non-crystalline In2O3, In atom (bonded to 4 O; 3.99 Å from the defect) at an O vacancy (charge +2; the missing O was bonded to 3 In; nearest metals In at 2.3 Å, In at 2.4 Å, In at 3.3 Å, In at 3.4 Å and In at 4.0 Å)
functional: r2SCAN
remark: not checked against measurements; a learned potential made the glass; includes a lasting rearrangement of the glass; without the cell's charged background, about 0.2 eV higher per unit of positive charge; with the core hole its sign may differ
initial-state In 1s binding-energy shift (relative to its element's mean in the defect-free film): 0.14 eV
initial-state In 1s binding-energy shift (relative to the same atom without the defect): -0.20 eV

amorphous In-Ga oxide (In:Ga = 1:1), In atom (bonded to 5 O; 2.60 Å from the defect) at interstitial H (charge +1; as a hydroxyl; nearest metals Ga at 2.5 Å, In at 2.6 Å, Ga at 2.6 Å, Ga at 2.7 Å and In at 2.8 Å)
functional: r2SCAN
remark: not checked against measurements; a learned potential made the glass; includes a lasting rearrangement of the glass; without the cell's charged background, about 0.2 eV higher per unit of positive charge; with the core hole its sign may differ
initial-state In 1s binding-energy shift (relative to its element's mean in the defect-free film): 0.68 eV
initial-state In 1s binding-energy shift (relative to the same atom without the defect): 0.31 eV